Formula & Case & Theory & Remark & ΔEB(O 1s, initial state) with respect to the pristine-film O average [eV] & Change in the atom's initial-state O 1s binding energy on introducing the defect [eV] \\
\hline
InGaZnO4 in the amorphous state & O atom (bonded to 2 In, 1 Ga and 1 Zn; 3.33 Å from the defect) at interstitial H (charge +1; as a hydroxyl; nearest metals Ga at 2.5 Å, Zn at 2.5 Å, Zn at 2.7 Å, Ga at 2.8 Å and Ga at 3.0 Å) & DFT (r2SCAN) & not checked against measurements; a learned potential made the glass; includes a lasting rearrangement of the glass; without the cell's charged background, about 0.2 eV higher per unit of positive charge; with the core hole its sign may differ & 0.20 & 0.00 \\
amorphous In-Ga-Zn oxide (In:Ga:Zn = 3:2:1) & O atom (bonded to 3 In; 3.20 Å from the defect) at an O vacancy (charge +2; the missing O was bonded to 2 In and 1 Ga; nearest metals In at 2.2 Å, Ga at 2.3 Å, In at 2.6 Å, In at 3.0 Å and Ga at 3.4 Å) & DFT (r2SCAN) & not checked against measurements; a learned potential made the glass; without the cell's charged background, about 0.2 eV higher per unit of positive charge; with the core hole its sign may differ & -0.38 & -0.23 \\